Computed values

Mg6Ni16As7 (Fm-3m); r²SCAN; real relative permittivity (n² − k²) at 633 nm: 0.07
ScNi2Sb2 (P4/nmm); r²SCAN; real relative permittivity (n² − k²) at 633 nm: -0.92